NbNiB3 (131) [Cmcm], NM calculation
functional: DFT-PBEsol
γ_surf: 2.17 J/m2

PtSn7W8O32 [C2], (001) surface
functional: DFT-r2SCAN
γ_surf: 0.33 J/m2

ZrCuSiP [P4/nmm], (102) surface
functional: DFT-r2SCAN
γ_surf: 1.53 J/m2

GdNi5 (0001) [P6/mmm]
functional: DFT-r2SCAN
γ_surf: 2.19 J/m2

Pt3Si [Pnma], (031) surface
functional: DFT-PBEsol
γ_surf: 1.78 J/m2

Heusler Ni2NbGa [Fm-3m], (331) surface, no spin
functional: r²SCAN+rVV10
γ_surf: 2.35 J/m2

Li2SrSiO4 [P3121], (0001) surface
functional: DFT-r2SCAN
γ_surf: 1.19 J/m2

CaSn3Te4 (01-18) [R-3m]
functional: r²SCAN+rVV10
γ_surf: 0.33 J/m2

ZrPd6Au5 (021) [Cmmm]
functional: DFT-r2SCAN
γ_surf: 1.51 J/m2

Pt3Sb (001) [I4/mmm]
functional: DFT-r2SCAN
γ_surf: 1.08 J/m2

Ca3SnSi2O9 (100) [P21/c]
functional: DFT-r2SCAN
γ_surf: 1.18 J/m2

ZrTi2N4 (130) [Cmcm]
functional: DFT-r2SCAN
γ_surf: 1.58 J/m2

Nb2AlB6 (0001) [P6/mmm]
functional: DFT-r2SCAN
γ_surf: 2.22 J/m2

ErPdGa2 (041) [Cmcm]
functional: DFT-r2SCAN
γ_surf: 1.40 J/m2

Sc3TlB (100) [Pm-3m]
functional: DFT-r2SCAN
γ_surf: 1.22 J/m2

Mn10Pb3Si3 (001) [Cm]
functional: DFT-r2SCAN
remark: perhaps lowered by a distortion
γ_surf: 0.79 J/m2

Zr5Al3C (11-21) [P63/mcm]
functional: DFT-r2SCAN
γ_surf: 1.95 J/m2

Pd5S2 [C2/c], (100) surface
functional: RPBE
γ_surf: 0.30 J/m2

Tm4Rh7Ge6 (211) [Im-3m]
functional: DFT-r2SCAN
γ_surf: 1.74 J/m2

LaAu2Ga2 (101) [P4/nmm]
functional: DFT-r2SCAN
remark: perhaps lowered by a distortion
γ_surf: 1.14 J/m2

Al2SiTe (102) [I-42d]
functional: DFT-r2SCAN
γ_surf: 0.77 J/m2

Sc2Mn3RhSi4 (112) [P-4m2]
functional: DFT-r2SCAN
γ_surf: 1.70 J/m2

Sc3SnB (110) [Pm-3m]
functional: r²SCAN+rVV10
γ_surf: 1.81 J/m2

SrMg8Cd15S24 [P1], (11-1) surface
functional: DFT-r2SCAN
γ_surf: 0.48 J/m2